First-principles data

gas-phase ion-pair formation e⁻ + Si(NMe2)2(OH) → Si(NMe2)2⁺ + OH⁻ + e⁻ | ωB97M-V//ωB97X-D3(BJ) (remark: not checked against measurements) | reaction threshold energy from thermochemistry at 0 K 9.17 eV
amorphous In-Ga oxide (In:Ga = 2:1), O atom (bonded to 2 In and 1 Ga; 1.62 Å from the defect) at interstitial H (charge -1; as a hydroxyl; nearest metals Ga at 2.4 Å, In at 2.7 Å, In at 2.8 Å, In at 2.8 Å and In at 3.2 Å) | DFT-r2SCAN (remark: such values missed their lab check; a learned potential made the glass; it may ionize in a larger cell; metals trap two of the electrons, and in HSE06 such forms are almost never as stable as charge +1) | ¹⁷O NMR quadrupolar coupling parameter C_Q 2.23 MHz | electric field gradient asymmetry parameter 0.89